First-principles data

* ZrCu2Al (P63/mmc): DFT (r2SCAN) room-temperature resistivity 25.6 uOhm cm
* SrLaZnIn (F-43m): DFT (r2SCAN) room-temperature resistivity 59.7 uOhm cm
* Rh3Zn (P4/mmm), using the Cu3Zn cell parameters: DFT (PBEsol) room-temperature resistivity 7.1 uOhm cm
* Ca2Zn3Al (Cm): DFT (PBEsol) room-temperature resistivity 21.4 uOhm cm
* Zr3ON (R-3): DFT (r2SCAN) room-temperature resistivity 82.2 uOhm cm
* TaW5Ti2 (I4/mmm): DFT (PBEsol) room-temperature resistivity 11.0 uOhm cm
* ZrNbGaC (P6_3mc): DFT (r2SCAN) room-temperature resistivity 25.2 uOhm cm
* TaMoIr2 (Cmmm): DFT (PBEsol) room-temperature resistivity 11.8 uOhm cm
* Mg2Cd (C2/c): DFT (PBEsol) room-temperature resistivity 7.2 uOhm cm
* Zr2Ta2CN (P2/m): DFT (PBEsol) room-temperature resistivity 46.3 uOhm cm
* ScZn2Si (P4/mmm): DFT (r2SCAN) room-temperature resistivity 9.8 uOhm cm
* V2GaC (R-3m): DFT (PBEsol) room-temperature resistivity 20.0 uOhm cm
* YHfRuAg (P4mm): DFT (PBEsol) room-temperature resistivity 23.3 uOhm cm
* ScAu2Sn (P4/mmm): DFT (r2SCAN) room-temperature resistivity 21.1 uOhm cm
* Ta2SiP (P4mm), using the W2SiP cell parameters: DFT (r2SCAN) room-temperature resistivity 19.6 uOhm cm
* Hf2NbSi (P4/mmm), on the lattice of Hf2NbGa: DFT (PBEsol) room-temperature resistivity 35.0 uOhm cm
* SrAg2GaSi (I4mm): DFT (r2SCAN) room-temperature resistivity 15.4 uOhm cm
* PtIr2Cu (P4/mmm): DFT (r2SCAN) room-temperature resistivity 8.8 uOhm cm
* Sc3PtZn2 (P-3m1): DFT (r2SCAN) room-temperature resistivity 41.7 uOhm cm
* Mo2SiP (P4mm): DFT (PBEsol) room-temperature resistivity 16.2 uOhm cm
* MgTiGa2 (P4/mmm), using the MgZrGa2 cell parameters: DFT (r2SCAN) room-temperature resistivity 15.7 uOhm cm
* ZrInGa2 (I-4m2): DFT (PBEsol) room-temperature resistivity 11.8 uOhm cm
* ZrZnCu (P-6m2): DFT (PBEsol) (remark: doubtful) room-temperature resistivity 41.6 uOhm cm
* CaYPt4In2 (P-6m2): DFT (PBEsol) room-temperature resistivity 15.7 uOhm cm
* LaAg3Ga (Cm): DFT (PBEsol) room-temperature resistivity 50.0 uOhm cm
* AgCuAl2 (Cmme): DFT (r2SCAN) room-temperature resistivity 10.1 uOhm cm
* MgLaCuGa2 (I-4m2): DFT (r2SCAN) room-temperature resistivity 20.6 uOhm cm
* Ti2Mo2Rh (I4/mmm): DFT (PBEsol) room-temperature resistivity 14.0 uOhm cm
* Sr2Rh3Al (R-3m), using the Ca2Rh3Al cell parameters: DFT (r2SCAN) room-temperature resistivity 18.5 uOhm cm
* TaNb2Ru (F-43m): DFT (r2SCAN) room-temperature resistivity 10.1 uOhm cm
* Pt6InGe (I-42m): DFT (PBEsol) (remark: doubtful) room-temperature resistivity 48.3 uOhm cm
* ScPtNiCu (Pmmm): DFT (PBEsol) room-temperature resistivity 15.4 uOhm cm